ZnSe/In0.375Al0.4375Ga0.1875P heterojunction, pseudomorphic on Ge(110) / HSE06 + spin-orbit coupling / valence-band offset (first layer minus the second layer) -0.273 eV / calculated energy gap of the first layer 2.319 eV / calculated energy gap of the second layer 2.166 eV
Zr6FeAl2 on InAlAs2(001) / r2SCAN / interfacial energy -0.35 J m⁻²
TiAl(101) on top of ScAlO3(100) / r2SCAN+rVV10 / shortest interfacial contact distance 1.95 Å / interfacial dipole energy 1.08 eV
Cs2PtC2(10-10) on NaLuS2(10-11) / r2SCAN+rVV10 with HSE06 band edges / valence-band offset (film minus the substrate) 2.60 eV / conduction-band offset (film minus the substrate) 0.86 eV
P63/mmc C(0001) on P21/c BaO2H2(001) / r2SCAN+rVV10 / shortest interfacial contact distance 3.00 Å / interfacial dipole energy -0.08 eV
TiC(100) on top of Nb5Te4(110) / r2SCAN+rVV10 / work of separation 0.83 J m⁻² / shortest interfacial contact distance 2.20 Å / Φ(film) − Φ(substrate) 0.49 eV
4H-SiC covered by a-Hf0.6Zr0.4O2 / r2SCAN with hybrid band edges (remark: a learned potential made the glass) / valence-band offset (semiconductor minus the insulator) 2.081 eV
film of Ag(111) on W2B(101) / r2SCAN+rVV10 / work of separation 2.87 J m⁻² / work of adhesion (limited to the metal's work of cohesion) 2.48 J m⁻² / contact angle θ 0 degrees / interface distance d_int 2.21 Å
LaOF(001) on top of 1L MoS2 / r2SCAN+rVV10 (remark: this method missed its lab check) / normal component of the film's electronic dielectric tensor 3.15
crystalline Mo3HfC4 in contact with a-ZrO2, with 2 interfacial O atoms per nm² / r2SCAN (remark: a learned potential made the glass; this method failed its lab check) / effective work function (EWF) 3.869 eV
largely disordered AlMg in contact with a-HfO2, with 4.5 interfacial O atoms per nm² / r2SCAN with HSE06 band edges (remark: a learned potential made the glass; doubtful) / p-SBH 4.77 eV
Si3Ge(112) [diamond structure (110)] on top of MgTiO3(01-12) / r2SCAN+rVV10 / work of separation 1.31 J m⁻² / shortest interfacial contact distance 1.69 Å / interfacial dipole energy 1.67 eV
AuCu3–InGaP2(110) interface / r2SCAN / interfacial energy 0.83 J m⁻²
InGaP2(112) [zincblende (110)] on CdSiAs2(110), fit 3 / HSE06 (remark: not checked against measurements) / valence-band offset (film minus the substrate) -0.20 eV / conduction-band offset (film minus the substrate) 0.13 eV
AlAsP (12.5% P)/GaAsSb (18.75% Sb) heterojunction, pseudomorphic on GaAs0.8125Sb0.1875(001) / HSE06 + spin-orbit coupling / conduction-band offset (second layer minus the first layer) -0.101 eV / valence-band offset (first layer minus the second layer) -0.789 eV / calculated energy gap of the first layer 1.825 eV / calculated energy gap of the second layer 0.935 eV
film of Nb(110) on ZrO2-terminated BaZrO3(001) / r2SCAN+rVV10 (remark: this method failed a lab check: a work of adhesion's change between two substrates) / work of separation 1.70 J m⁻² / work of adhesion (limited to the metal's work of cohesion) 1.70 J m⁻² / contact angle θ 108 degrees
interface of Al(001) on GaAs(001), ending in As / HSE06 (remark: an idealized interface; the same calculation in r2SCAN failed its lab check on Si and Ge) / electron injection barrier at the contact 0.69 eV / p-type Schottky barrier height 0.66 eV
SnS(100) on top of BeTe(110) / r2SCAN+rVV10 / work of separation 0.25 J m⁻² / shortest interfacial contact distance 3.68 Å / interfacial dipole energy -0.02 eV
CuAu3(100) on top of Pt2Si3(10-10) / r2SCAN+rVV10 / work of separation 2.55 J m⁻² / shortest interfacial contact distance 2.26 Å / Φ(film) − Φ(substrate) 0.03 eV
InGaAs2 covered by a-Hf0.7Nb0.3O1.84N0.2 / r2SCAN with hybrid band edges (remark: a learned potential made the glass; this method failed its lab check) / conduction-band offset (insulator minus the semiconductor) 1.902 eV / valence-band offset (semiconductor minus the insulator) 2.322 eV
Sc2O3(100) on PtS(101) / r2SCAN+rVV10 with HSE06 band edges / valence-band offset (film minus the substrate) -2.45 eV / conduction-band offset (film minus the substrate) 1.67 eV
Ta2N(0001) on top of CaHCl(001) / r2SCAN+rVV10 (remark: this method failed a lab check: work of separation) / work of separation 0.64 J m⁻²
In2S3(001) on top of Si3Ge(110) [diamond structure (100)] / r2SCAN+rVV10 / shortest interfacial contact distance 2.16 Å / interfacial dipole energy 0.45 eV
P63/mmc Ti2AlN(0001) on I-42d CuBSe2(110) / r2SCAN+rVV10 / shortest interfacial contact distance 2.10 Å / interfacial dipole energy 0.48 eV